Computed values

formula; symmetry; system; theory; remark; result
diamond cubic Si; Fd-3m; Sn on Si's site next to a vacancy of Si, net spin 1 μB at charge -1 and 0 μB at charge -2; r²SCAN; "it has rearranged away from the named sites; one charge would lose its carrier to a band; such values missed their lab check"; emission FWHM at 0 K for hole capture in charge state -2 0.06 eV
Ta(CH3C(CH2)(CH3)N)(N(CH3)2)3 adsorbed on N-terminated ε-TaN(10-11); -; -; rev-vdW-DF2; this method missed its lab check; E_form using solid Ta and CH₄, NH₃ and H₂ gases as references 3.96 eV